When the (211) HfSc₂O₅ surface in P1̄, no. 2 (against: GaAs) is calculated with HSE06, as a correction to r2SCAN (remark: about 0.3 eV less on a face of like energy), the IP (HSE06) is 7.53 eV and the HSE06 electron affinity is 1.75 eV.
We ran HSE06, as a correction to r2SCAN+rVV10 on the (0001) MoSeS surface in P3̄m1, no. 164 (remark: edges about 0.7 eV deeper on a face of like energy) and found that its IP (HSE06) is 4.97 eV and its EA (HSE06, most stable surface) is 3.75 eV.
We ran HSE06, as a correction to r2SCAN+rVV10 on the (211) InAuS₂ surface in P4₂/m, no. 84 and found that its IP (HSE06) is 6.91 eV and its EA (HSE06, most stable surface) is 3.20 eV.
When the (101) HfAgF₇ surface in P2₁, no. 4 is calculated with HSE06, as a correction to r2SCAN+rVV10 (remark: a learned potential puts a cut that couldn't be used 0.09 J/m² lower), the IP (HSE06) is 10.89 eV and the EA (HSE06, most stable surface) is 8.15 eV.
When the (100) WTeO₆ surface in Pn3̄, no. 201 is calculated with HSE06, as a correction to r2SCAN+U+rVV10, the IP (HSE06) is 9.39 eV and the EA (HSE06, most stable surface) is 5.92 eV.
We ran HSE06, as a correction to r2SCAN on the (010) surface of Cs2MgO2 in Ibam and found that its IP (HSE06) is 2.42 eV and its HSE06 electron affinity is -0.86 eV.
When the (0001) Bi₄CaO₉ surface in P3̄, no. 147 is calculated with HSE06, as a correction to r2SCAN+rVV10, the IP (HSE06) is 7.78 eV and the EA (HSE06, most stable surface) is 7.27 eV.
When the (010) surface of CsTbMgTe3 in Cmcm (against: Si) is calculated with HSE06, as a correction to r2SCAN+rVV10 (remark: 4f levels left out), the IP (HSE06) is 3.45 eV and the HSE06 electron affinity is 1.10 eV.
We ran HSE06, as a correction to r2SCAN+rVV10 on the (100) TlGaO₄H₂ surface in P2₁/m, no. 11 and found that its IP (HSE06) is 8.10 eV and its EA (HSE06, most stable surface) is 5.42 eV.
When the (110) MgCs₂GeTe₂Se₂ surface in P4̄2₁m, no. 113 is calculated with HSE06, as a correction to r2SCAN+rVV10, the IP (HSE06) is 3.47 eV and the EA (HSE06, most stable surface) is 1.40 eV.
We ran HSE06, as a correction to r2SCAN on the (010) TaAcO₄ surface in C2/c, no. 15 (against: InP) and found that its IP (HSE06) is 7.51 eV and its HSE06 electron affinity is 1.69 eV.
When the (011̄1) Cs₃KTe₂O₆ surface in P3̄, no. 147 (against: Si) is calculated with HSE06, as a correction to r2SCAN+rVV10 (remark: about 0.6 eV more on a face of like energy), the IP (HSE06) is 4.88 eV and the HSE06 electron affinity is 0.15 eV.